Simulation summary

G0W0@ωB97X-D3(BJ)//ωB97X-D3(BJ) predicts that gaseous WHEt5 (name: pentaethylhydridotungsten) (remark: not checked against measurements) has a binding energy of occupied level 7 (counted from the highest, with levels of like energy grouped) of 11.9 eV, a binding energy of occupied level 8 (counted from the highest, with levels of like energy grouped) of 12.3 eV, a binding energy of occupied level 9 (counted from the highest, with levels of like energy grouped) of 12.6 eV, a binding energy of occupied level 10 (counted from the highest, with levels of like energy grouped) of 12.9 eV, a binding energy of occupied level 11 (counted from the highest, with levels of like energy grouped) of 13.8 eV and a binding energy of occupied level 12 (counted from the highest, with levels of like energy grouped) of 14.1 eV.
G0W0@ωB97X-D3(BJ)//ωB97X-D3(BJ) predicts that gaseous RhCl2(NH2) (name: amidodichlororhodium) (remark: not checked against measurements; a ground state's spin is unsure) has a binding energy of occupied level 7 (counted from the highest, with levels of like energy grouped) of 12.0 eV, a binding energy of occupied level 8 (counted from the highest, with levels of like energy grouped) of 12.4 eV, a binding energy of occupied level 9 (counted from the highest, with levels of like energy grouped) of 13.7 eV, a binding energy of occupied level 10 (counted from the highest, with levels of like energy grouped) of 14.2 eV, a binding energy of occupied level 11 (counted from the highest, with levels of like energy grouped) of 16.4 eV and a binding energy of occupied level 12 (counted from the highest, with levels of like energy grouped) of 18.7 eV.
G0W0@ωB97X-D3(BJ)//ωB97X-D3(BJ) predicts that gaseous Zr(CF3)Cl3 (name: trichloro(trifluoromethyl)zirconium) (remark: not checked against measurements) has a binding energy of occupied level 7 (counted from the highest, with levels of like energy grouped) of 15.7 eV, a binding energy of occupied level 8 (counted from the highest, with levels of like energy grouped) of 16.7 eV, a binding energy of occupied level 9 (counted from the highest, with levels of like energy grouped) of 19.0 eV, a binding energy of occupied level 10 (counted from the highest, with levels of like energy grouped) of 19.8 eV, a binding energy of occupied level 11 (counted from the highest, with levels of like energy grouped) of 23.1 eV and a binding energy of occupied level 12 (counted from the highest, with levels of like energy grouped) of 25.2 eV.
G0W0@ωB97X-D3(BJ)//ωB97X-D3(BJ) predicts that gaseous Ti(OEt)4 (name: tetraethoxotitanium) (remark: not checked against measurements) has a binding energy of occupied level 7 (counted from the highest, with levels of like energy grouped) of 14.3 eV, a binding energy of occupied level 8 (counted from the highest, with levels of like energy grouped) of 15.5 eV, a binding energy of occupied level 9 (counted from the highest, with levels of like energy grouped) of 15.9 eV, a binding energy of occupied level 10 (counted from the highest, with levels of like energy grouped) of 16.0 eV, a binding energy of occupied level 11 (counted from the highest, with levels of like energy grouped) of 20.1 eV and a binding energy of occupied level 12 (counted from the highest, with levels of like energy grouped) of 23.7 eV.
G0W0@ωB97X-D3(BJ)//ωB97X-D3(BJ) gives gaseous MoBr2(CO)3 (name: dibromotricarbonylmolybdenum) (remark: not checked against measurements; a ground state's spin is unsure) a binding energy of occupied level 7 (counted from the highest, with levels of like energy grouped) of 11.7 eV, a binding energy of occupied level 8 (counted from the highest, with levels of like energy grouped) of 12.3 eV, a binding energy of occupied level 9 (counted from the highest, with levels of like energy grouped) of 15.4 eV, a binding energy of occupied level 10 (counted from the highest, with levels of like energy grouped) of 15.8 eV, a binding energy of occupied level 11 (counted from the highest, with levels of like energy grouped) of 16.4 eV and a binding energy of occupied level 12 (counted from the highest, with levels of like energy grouped) of 17.1 eV.
G0W0@ωB97X-D3(BJ)//ωB97X-D3(BJ) gives gaseous BCl2(hfac) (name: dichloro(hexafluoroacetylacetonato)borane) a binding energy of occupied level 7 (counted from the highest, with levels of like energy grouped) of 14.9 eV, a binding energy of occupied level 8 (counted from the highest, with levels of like energy grouped) of 15.2 eV, a binding energy of occupied level 9 (counted from the highest, with levels of like energy grouped) of 16.0 eV, a binding energy of occupied level 10 (counted from the highest, with levels of like energy grouped) of 16.3 eV, a binding energy of occupied level 11 (counted from the highest, with levels of like energy grouped) of 16.3 eV and a binding energy of occupied level 12 (counted from the highest, with levels of like energy grouped) of 16.8 eV.
G0W0@ωB97X-D3(BJ)//ωB97X-D3(BJ) predicts that gaseous PH2(OSiMe3) (name: (trimethylsiloxy)phosphine) has a binding energy of occupied level 7 (counted from the highest, with levels of like energy grouped) of 13.8 eV, a binding energy of occupied level 8 (counted from the highest, with levels of like energy grouped) of 14.2 eV, a binding energy of occupied level 9 (counted from the highest, with levels of like energy grouped) of 14.5 eV, a binding energy of occupied level 10 (counted from the highest, with levels of like energy grouped) of 14.7 eV, a binding energy of occupied level 11 (counted from the highest, with levels of like energy grouped) of 14.9 eV and a binding energy of occupied level 12 (counted from the highest, with levels of like energy grouped) of 15.0 eV.
G0W0@ωB97X-D3(BJ)//ωB97X-D3(BJ) gives gaseous Ti(C5Me5) (name: (pentamethylcyclopentadienyl)titanium) (remark: not checked against measurements; a ground state's spin is unsure) a binding energy of occupied level 7 (counted from the highest, with levels of like energy grouped) of 12.6 eV, a binding energy of occupied level 8 (counted from the highest, with levels of like energy grouped) of 13.4 eV, a binding energy of occupied level 9 (counted from the highest, with levels of like energy grouped) of 14.0 eV, a binding energy of occupied level 10 (counted from the highest, with levels of like energy grouped) of 14.6 eV, a binding energy of occupied level 11 (counted from the highest, with levels of like energy grouped) of 14.8 eV and a binding energy of occupied level 12 (counted from the highest, with levels of like energy grouped) of 15.2 eV.